{"compound": "MgFeP2O7", "space_group": "P-1", "method": "r2SCAN+U", "K/μ": 1.48, "longitudinal elastic wave velocity (vl) [km/s]": 6.05, "vt [km/s]": 3.61, "average speed of sound [km/s]": 3.99, "Debye temperature θD [K]": 526, "minimum lattice thermal conductivity [W/m·K]": 1.4}